DFT results

Within r²SCAN, Tl₂HgSe₂(0 1 0) (space group Pbam) (5.7 Å film) is found to have an ionization energy of 5.04 eV.